Computed values

## film of largely disordered HfPb on a-Al2O3, interfacial oxygen 4.5 nm⁻²
r2SCAN with HSE06 band edges results
remark: a learned potential made the glass; doubtful
Schottky barrier height for holes: 4.377 eV

## Pd2Ga on CdZnTe2(110)
r2SCAN meta-GGA results
energy per unit interface area: 0.91 J/m2